formula, symmetry, system, functional, remark, mean electron effective mass [electron masses]
monoclinic CsRbGe2Cl6, Pm, -, r²SCAN, -, 1.45
orthorhombic YScAlN3, Imm2, under 12 GPa, GGA-PBEsol, doubtful, 0.26
wurtzite MgO, P63mc, -, PW91, -, 0.33
monoclinic HfZr2TiO8, P2, under 1.5 GPa, GGA-PBEsol, -, 0.81
monoclinic In3ScN4, Pc, -, GGA-PBEsol, -, 0.16
monoclinic Zr3Ge2SiN8, Pm, -, r²SCAN, -, 0.56
H2SeO4, P212121, "+1% uniaxial strain along [010], other dimensions held", rev-vdW-DF2, -, 0.64
trigonal MgZnAsF, P3m1, -, GGA-PBEsol, -, 0.22